Simulation summary

one added water molecule (whole or as two hydroxyls) in amorphous InGaZnO4 of low density (5.53 g/cm³); HSE06 (relaxed in HSE06) (remark: a learned potential made the glass; not checked against measurements, and a related check on crystals missed); standard deviation over sites beside voids of the energy as two hydroxyls minus that as the intact molecule 0.37 eV